At the MACE-MPA-0 (machine-learned potential) level, In3GaAl2N6 (Cm, No. 8) (biaxially strained by +2.4% in the (001) plane) shows an energy relative to the unstrained cell of 10.54 meV/atom and a mean in-plane stress, positive in tension of 5.174 GPa.
According to PBE+D3(BJ), H2CdO2 (P-3m1, No. 164) (-0.5% uniaxial strain parallel to [0001]) has an energy relative to the unstrained cell of 0.102 meV/atom and a uniaxial stress, positive in tension of -0.245 GPa.
At the PBE level, CuCoPtNi (Pmmm) (+1.5% biaxial strain in the (100) plane, other dimensions held) (remark: doubtful: it includes the strain energy of another functional's geometry) shows an energy relative to the unstrained cell of -32.05 meV/atom.
According to MACE-MPA-0 (machine-learned potential), a sheet of SnS2 (+4% uniaxial strain along a shortest lattice vector) has an energy relative to the unstrained cell of 11.32 meV/atom and a uniaxial stress, positive in tension of 2.173 N/m.
At the LDA level, ordered Mg0.5Zn0.5O (P-4m2, No. 115) ([100], [001] shear strain component = +5.4%) shows an energy relative to the unstrained cell of 7.643 meV/atom and a shear stress of 3.963 GPa.
At the SevenNet-0 (machine-learned potential) level, gallium arsenide (+3% uniaxial strain parallel to [110]) shows an energy relative to the unstrained cell of 4.633 meV/atom and a uniaxial stress, positive in tension of 2.075 GPa.
According to r²SCAN, AuIn2Sn2Sb (R3m, No. 160) ((0001) biaxial strain, ε∥ = +2.4%, ε⊥ = 0) (remark: doubtful) has an energy relative to the unstrained cell of 7.867 meV/atom.
At the MACE-MPA-0 (machine-learned potential) level, hexagonal iron telluride (P63/mmc, No. 194) (+0.5% uniaxial strain parallel to [0001]) shows an energy relative to the unstrained cell of 0.150 meV/atom and a uniaxial stress, positive in tension of 0.513 GPa.
At the PET-OMat-S (machine-learned potential) level, CoPt2Ni (Cm) (-1% uniaxial strain along [100]) shows an energy relative to the unstrained cell of 1.023 meV/atom and a uniaxial stress, positive in tension of -2.473 GPa.
According to MACE-MPA-0 (machine-learned potential), an atomically thin sheet of ordered Zr0.5Ti0.5Te2 (+1.5% in-plane biaxial strain) has an energy relative to the unstrained cell of 3.156 meV/atom and a mean in-plane stress, positive in tension of 0.742 N/m.
At the PBE level, CsRbTeI6 (F-43m) (+4.5% uniaxial strain along [001], other dimensions held) shows an energy relative to the unstrained cell of 3.000 meV/atom and a uniaxial stress, positive in tension of 0.436 GPa.
At the Stillinger-Weber (force field) level, ordered Cd0.2Hg0.2Zn0.6Te (Cm, No. 8) (+1% uniaxial strain parallel to [001]) shows an energy relative to the unstrained cell of 0.392 meV/atom and a uniaxial stress, positive in tension of 0.416 GPa.